Calculated properties

According to PBEsol, substitutional Cl on the Rh site at the Σ3 (111)[1-10] symmetric tilt grain boundary of CsCl-type RhAl (areal solute density 1/0.61 nm⁻²) (remark: not checked against measurements) has an energy of the solute at its most stable segregation site minus that on a substitutional site in bulk RhAl of -1.99 eV.